Q: What does rev-vdW-DF2//r2SCAN+rVV10 give for the reaction AlCl3(g) → AlCl2* + Cl* (dissociative adsorption) at the two atoms of one dimer (bare Ge and bare Ge) on otherwise H-covered Ge(001)-2×1 (2.56 nm² cell) (remark: not checked against measurements)?
A: The binding energy before reaction (negative if bound) is -1.52 eV and the ΔE_rxn from the separated reactants to the product is -1.09 eV.

Q: What does LAK on r2SCAN geometries give for an In atom (bonded to 5 O at 2.11 to 2.21 Å) in amorphous In-Ga-Zn oxide (In:Ga:Zn = 1:3:6) (defect-free, quenched sample 8) (remark: such values missed their lab check, which had only other elements; a learned potential made the glass)?
A: The C_Q(¹¹⁵In) is 217 MHz.

Q: What does optB88-vdW on rev-vdW-DF2 geometries give for an ordered monolayer of the sulfonic acid C8H18O3S (R-SO3H → RSO3* + ½ H2, R = octyl) on bare Ni(111) (remark: not checked against measurements; a small difference, which magnifies errors)?
A: The ΔE per added molecule (3.21 → 3.85 molecules/nm², ΔE < 0 favorable) is -1.8 eV and the ΔE per added molecule (3.85 → 4.81 molecules/nm², ΔE < 0 favorable) is -2.4 eV.

Task: estimate the r2SCAN meta-GGA result for an In atom (bonded to 6 O; 3.80 Å from the defect) at interstitial H (charge -1; as H on metal; nearest metals Zn at 1.6 Å, Zn at 2.2 Å, Zn at 2.7 Å, In at 2.8 Å and Zn at 3.0 Å) in amorphous In-Zn-O with In:Zn = 2:1 (remark: such values missed their lab check, which had only other elements; a learned potential made the glass; usually not the lowest form at this charge; includes a lasting rearrangement of the glass).
Answer: C_Q(¹¹⁵In) 135 MHz and η (EFG) 0.75

Task: estimate the HISS result for the (S_Si + C_Si) complex in diamond cubic Si (#227) (net spin 1 μB at charge +1 and 0 μB at charge 0) (remark: from an extrapolated curve; such barriers missed their lab check, and real ones can be far lower).
Answer: ΔE_b for hole capture, q = 0 (classical, from potential energy curves along the configuration coordinate) 0.67 eV

Task: estimate the r2SCAN on r2SCAN+rVV10 geometries result for an F atom (in C5HF6O2; bonded to C; one of 6 alike) of reacted hexafluoroacetylacetone (enol) (split into C5HF6O2 (on Zn) and H (on O)) on wurtzite ZnO(10-10) hydroxylated to 3.0 terminal and 3.0 bridging OH plus 3.0 adsorbed H2O per nm² (coverage 0.75 per nm²) (remark: other products may be lower).
Answer: ground-state Bader charge of F -0.66 e, final-state Bader charge of F, including the core-hole charge 0.07 e, gain in QTAIM electron population of the adsorbate due to the core hole (exaggerates the charge transfer) 0.08 and CLS_max − CLS_min for F 1s over like atoms (initial state) 0.10 eV

Q: What does r2SCAN+rVV10 give for clean GaSb(110) with adsorbed HBr (coverage 0.63 per nm², intact) (remark: this method missed its lab check; at best metastable, as a reacted form is lower in r2SCAN+rVV10)?
A: The E_slab+ads − E_slab − E_ads,free is -0.35 eV.

Q: What does optB88-vdW//rev-vdW-DF2 give for the decomposition of SiHCl3* to SiHCl2* + Cl* over silicon-terminated NbSi2(10-12) with preadsorbed iodine (5.2 atoms/nm²) (1.53 nm² cell) (remark: the same calculation in rev-vdW-DF2 missed its lab check on clean surfaces' barriers; the surface itself rearranges)?
A: The E_a from the adsorbed reactant is 1.69 eV.